Calculated properties

We ran r2SCAN meta-GGA on a (010)-oriented surface of monoclinic InAlN₂ in No. 8 (thickness t = 8.3 Å) and found that its electron affinity is 4.0 eV.
When monoclinic In₂Ga₂Te₂SeS in No. 8 is calculated with MACE-MPA-0+D3(BJ) (machine-learned potential), the volume is 29 Å³ per atom.
We ran rVV10 on a (11-20)-oriented surface of rhombohedral TiWCP in No. 160 (thickness t = 9.4 Å) and found that its work function is 4.5 eV.
We ran PBE+D3 on a 2D form of monoclinic BiSbSeTe₂ in No. 12 (1 layer thick) and found that its cleavage energy is 0.4 J/m².
We ran PET-OMAD-S (machine-learned potential) on monoclinic SnSi₂N₄ in No. 11 and found that its bulk modulus is 188 GPa.
We ran HSE06 hybrid DFT on a substitutional C impurity at the N site (CN) (site 4 of 4) in monoclinic GeSi₂N₄ in No. 9 (1 of 16 replaced) (remark: doubtful) and found that its calculated widest gap near the Fermi level is 2.390 eV.
We ran GGA-PBE on a (110)-oriented surface of B2 RhAl (thickness t = 6.4 Å) and found that its work function is 4.7 eV.
When La substituting for Ba in BaTe2O6 in P21/m (1 in 4) is calculated with r2SCAN meta-GGA, the lattice constant a is 5.587 Å, the lattice constant b is 7.412 Å, the lattice constant c is 6.902 Å, the mean distance from the doped site to its 10 nearest neighbours is 2.824 Å and the change in volume per atom is -1.221 %.
When InGaAl2O6 in Cm is calculated with r2SCAN+D3(BJ), the hole mass (harmonic mean over directions) is 3.175 m_e.
We ran r2SCAN+rVV10 on a 2D form of rhombohedral YCl in No. 166 (1 layer thick) and found that its density of states within about 0.2 eV of the Fermi level is 1.797 states/eV per atom.
We ran PBE+D3(BJ) on Mg4I5Br3 in Cm and found that its calculated band gap is 3.6 eV.
When alpha-ThSi2-type LaSi₂ in No. 141 is calculated with GGA-PBEsol, the volume is 21 Å³ per atom.
When wurtzite CdS in No. 186 is calculated with PBE0@PBE, the calculated smallest direct gap is 2.691 eV. Measurements on CdS (P63mc) find a band gap of 2.4 eV (295 K).
We ran r2SCAN meta-GGA on a (100)-oriented surface of orthorhombic K₂PdAs₂ in No. 63 (thickness t = 13.2 Å) and found that its calculated smallest direct gap is 0.514 eV.
We ran DFT-LDA on hexagonal WTaS₄ in No. 187 and found that its density of states within about 0.4 eV of the Fermi level is 0.337 states/eV per atom.
When a neutral O vacancy defect (VO) (site 1 of 2) in rhombohedral ScGaAl₂O₆ in No. 146 (cell size N_atoms = 40) is calculated with HSE06 hybrid DFT (remark: doubtful), the calculated widest gap near the Fermi level is 3.272 eV.